Simulation summary

InNaSe₂ [R3̄m], (101̄4) facet by r2SCAN+rVV10 -> surface energy 0.39 J/m²
Zn3MoN4 [Pmn21], (230) surface by r²SCAN -> surface energy 1.06 J/m²
Zr₂SrO₅ [Cmcm], (041) facet by r²SCAN -> surface energy 1.05 J/m²
CuHo₅S₄ [C2/m], (311̄) facet by r²SCAN -> surface energy 1.06 J/m²
Pb₂AlZr₅ [I4/mcm], (411) facet by r²SCAN -> surface energy 1.59 J/m²
CaGa2SnAs4 [I-42m], (101) surface by r2SCAN+rVV10 -> surface energy 0.70 J/m²
AgBa [Pnma], (211) facet by r2SCAN+rVV10 -> surface energy 0.60 J/m²
Sr2OTe [P4/nmm], (001) surface by r2SCAN+rVV10 -> surface energy 0.40 J/m²